DFT (PBEsol) predicts that wurtzite GaN with B on 16.7% of the cation sites (stress-free, one quasi-random Ga40B8N48 cell) (remark: the same calculation in r2SCAN+rVV10 missed its lab check) has an optical permittivity perpendicular to c of 5.77 and an optical permittivity along c of 6.06.